PET-MAD-S 1.6 (machine-learned potential) predicts that a Ru₅Ta₂As(100) slab in Pbam (thickness t = 8.1 Å) has a specific surface energy of 2.73 J/m².
BEEF-vdW gives a PtTa(110) slab in P4/mmm (thickness t = 13.8 Å) (remark: doubtful: it includes the strain energy of another functional's geometry) a specific surface energy of 2.58 J/m².
HSE06 predicts that a MoW₂Nb₂(010) slab in Fmm2 (thickness t = 4.5 Å) (remark: doubtful: it includes the strain energy of another functional's geometry) has a specific surface energy of 3.03 J/m².
MS-PBEl predicts that a Si₅C₃(112̄0) slab in P3m1 (thickness t = 6.3 Å) (remark: doubtful: it includes the strain energy of another functional's geometry) has a specific surface energy of 1.43 J/m².
r²SCAN predicts that a Ni₅PdPt₄(101) slab in P4/mmm (thickness t = 10.6 Å) (remark: doubtful: the cells may differ in a second way, such as a distortion that only some of them made, so their differences needn't come from the stated change) has a specific surface energy of 2.06 J/m².
HSE06 predicts that an InNi₂La(101̄0) slab in P6₃/mmc (thickness t = 11.5 Å) (remark: doubtful: it includes the strain energy of another functional's geometry) has a specific surface energy of 1.42 J/m².
r²SCAN predicts that a Sn₂In₂Cu(010) slab in C2/c (thickness t = 11.5 Å) (remark: doubtful: it includes the strain energy of another functional's geometry) has a specific surface energy of 0.37 J/m².
PET-OMat-S (machine-learned potential) predicts that an AlGaSrSe₄(100) slab in P4/nbm (thickness t = 7.7 Å) has a specific surface energy of 0.16 J/m².
PET-OMAD-S (machine-learned potential) predicts that the (100) surface of Cs2SnBr4I2 in I4/mmm (11.9 Å film) has a specific surface energy of 0.07 J/m².
r²SCAN+SOC gives the (010) surface of Cu2I3 in Cc (12.3 Å film) (remark: doubtful: it includes the strain energy of another functional's geometry) a specific surface energy of 0.15 J/m².
PBEsol gives an Ag₂Nb₃(110) slab in I4/mmm (thickness t = 9.5 Å) a specific surface energy of 1.90 J/m².
PET-MAD-S 1.6 (machine-learned potential) predicts that a D019 SnTi₃(0001) slab (thickness t = 7.0 Å) has a specific surface energy of 1.74 J/m².